Computed values

Task: estimate the DFT-r2SCAN result for an ordinary Si-Si bond close to the interface of SiO2 with Si0.75Ge0.25(001) coherently strained to Si (1.6 Å into the Si0.75Ge0.25 from interface 1) (remark: one site in one model; one charge is only metastable; the same calculation in HSE06 missed its lab check).
Answer: energy of the +2/+1 transition level relative to the valence-band edge of Si0.75Ge0.25 -0.55 eV, energy of the +2/0 transition level relative to the valence-band edge of Si0.75Ge0.25 -0.93 eV and energy of the +1/0 transition level relative to the valence-band edge of Si0.75Ge0.25 -1.32 eV